First-principles data

MgNi4B4 (P42/n) | r²SCAN | mean net atomic charge of Mg from Bader analysis 1.67 e | mean net atomic charge of Ni from Bader analysis -0.02 e | mean net atomic charge of B from Bader analysis -0.39 e
B2 YAu (Pm-3m, no. 221) | r²SCAN | mean net atomic charge of Y from Bader analysis 1.74 e | mean net atomic charge of Au from Bader analysis -1.74 e
Ti5Rh4Pt (P4/mmm, no. 123) | r²SCAN | mean net atomic charge of Ti from Bader analysis 1.42 e | mean net atomic charge of Rh from Bader analysis -1.42 e | mean net atomic charge of Pt from Bader analysis -1.42 e
Ni5Rh2Pt2 (C2/m, no. 12) | r²SCAN | mean net atomic charge of Ni from Bader analysis 0.24 e | mean net atomic charge of Rh from Bader analysis -0.08 e | mean net atomic charge of Pt from Bader analysis -0.52 e
ZnAl2 (Pnma, no. 62) | r²SCAN | mean net atomic charge of Zn from Bader analysis -0.53 e | mean net atomic charge of Al from Bader analysis 0.26 e
Y3Mg2Au3Sn (Amm2, no. 38) | r²SCAN | mean net atomic charge of Y from Bader analysis 1.70 e | mean net atomic charge of Mg from Bader analysis 1.47 e | mean net atomic charge of Au from Bader analysis -2.46 e | mean net atomic charge of Sn from Bader analysis -0.67 e
Ta2O5 (C2/m, no. 12) | r2SCAN+rVV10 | mean net atomic charge of Ta from Bader analysis 3.07 e | mean net atomic charge of O from Bader analysis -1.23 e
Ti10BBi6 (P-31m, no. 162) | r²SCAN | mean net atomic charge of Ti from Bader analysis 1.07 e | mean net atomic charge of B from Bader analysis -2.04 e | mean net atomic charge of Bi from Bader analysis -1.44 e
Nb2AlSb3 (P-4m2, no. 115) | r²SCAN | mean net atomic charge of Nb from Bader analysis 0.73 e | mean net atomic charge of Al from Bader analysis 1.04 e | mean net atomic charge of Sb from Bader analysis -0.83 e
Ba2SrYO4 (P2/m) | r²SCAN | mean net atomic charge of Ba from Bader analysis 1.21 e | mean net atomic charge of Sr from Bader analysis 1.49 e | mean net atomic charge of Y from Bader analysis 2.12 e | mean net atomic charge of O from Bader analysis -1.51 e
Ti2VO6 (Pnnm, no. 58) | r2SCAN+U | mean net atomic charge of Ti from Bader analysis 2.40 e | mean net atomic charge of V from Bader analysis 2.23 e | mean net atomic charge of O from Bader analysis -1.17 e
NiPd (R-3m) | r²SCAN | mean net atomic charge of Ni from Bader analysis 0.25 e | mean net atomic charge of Pd from Bader analysis -0.25 e
MnNiCuIn (F-43m) | r²SCAN | mean net atomic charge of Mn from Bader analysis 0.62 e | mean net atomic charge of Ni from Bader analysis -0.53 e | mean net atomic charge of Cu from Bader analysis -0.33 e | mean net atomic charge of In from Bader analysis 0.23 e
TiSn2O6 (P42/mnm, no. 136) | r²SCAN | mean net atomic charge of Ti from Bader analysis 2.41 e | mean net atomic charge of Sn from Bader analysis 2.62 e | mean net atomic charge of O from Bader analysis -1.27 e
Ba2InPaO6 (Fm-3m, no. 225) | r²SCAN | mean net atomic charge of Ba from Bader analysis 1.60 e | mean net atomic charge of In from Bader analysis 1.96 e | mean net atomic charge of Pa from Bader analysis 2.88 e | mean net atomic charge of O from Bader analysis -1.34 e
Sc4AuInC2 (P-6m2) | r²SCAN | mean net atomic charge of Sc from Bader analysis 1.66 e | mean net atomic charge of Au from Bader analysis -1.12 e | mean net atomic charge of In from Bader analysis -1.08 e | mean net atomic charge of C from Bader analysis -2.22 e
RbAgPuSe3 (Cmcm, no. 63) | r2SCAN+rVV10 | mean net atomic charge of Rb from Bader analysis 0.81 e | mean net atomic charge of Ag from Bader analysis 0.18 e | mean net atomic charge of Pu from Bader analysis 1.80 e | mean net atomic charge of Se from Bader analysis -0.93 e
Ca2Ag4In5 (Immm, no. 71) | r²SCAN | mean net atomic charge of Ca from Bader analysis 1.39 e | mean net atomic charge of Ag from Bader analysis -0.56 e | mean net atomic charge of In from Bader analysis -0.11 e
Ta2Pd4Pt (C2/m, no. 12) | r²SCAN | mean net atomic charge of Ta from Bader analysis 1.58 e | mean net atomic charge of Pd from Bader analysis -0.56 e | mean net atomic charge of Pt from Bader analysis -0.91 e
Cs2NaCmBr6 (Fm-3m) | r2SCAN+rVV10 | mean net atomic charge of Cs from Bader analysis 0.88 e | mean net atomic charge of Na from Bader analysis 0.87 e | average Bader charge of Cm 1.92 e | mean net atomic charge of Br from Bader analysis -0.76 e
Y3Pd2Si3 (Cmcm, no. 63) | r²SCAN | mean net atomic charge of Y from Bader analysis 1.69 e | mean net atomic charge of Pd from Bader analysis -1.19 e | mean net atomic charge of Si from Bader analysis -0.89 e
Fr3Co2Br8 (R-3m) | r2SCAN+U+rVV10 | mean net atomic charge of Fr from Bader analysis 0.87 e | mean net atomic charge of Co from Bader analysis 1.07 e | mean net atomic charge of Br from Bader analysis -0.59 e
CaCoNb2N4 (Cmcm, no. 63) | r²SCAN | mean net atomic charge of Ca from Bader analysis 1.48 e | mean net atomic charge of Co from Bader analysis 0.72 e | mean net atomic charge of Nb from Bader analysis 2.16 e | mean net atomic charge of N from Bader analysis -1.63 e
Y2ZrIn3 (P4/mmm, no. 123) | r²SCAN | mean net atomic charge of Y from Bader analysis 1.28 e | mean net atomic charge of Zr from Bader analysis 0.91 e | mean net atomic charge of In from Bader analysis -1.16 e